DFT results

C-site vacancy in the interface region of SiO2 on a 4H-SiC(11-20) substrate, 6.9 Å into the 4H-SiC from interface 1, at a site bonded to 4 Si; HSE06 (remark: one site in one model; a metastable level; this method missed its lab check); 0/-1 CTL referenced to the 4H-SiC VBM: 2.82 eV; 0/-1 charge-transition level with respect to the 4H-SiC CBM, positive below it: 0.32 eV; trap energy ET − EV for the 0/-1 transition, with respect to the a-SiO2 valence band: 5.20 eV; thermodynamic transition level (0/-1), energy below the conduction band minimum of amorphous SiO2: 2.28 eV; -1/-2 CTL referenced to the 4H-SiC VBM: 2.68 eV; -1/-2 charge-transition level with respect to the 4H-SiC CBM, positive below it: 0.46 eV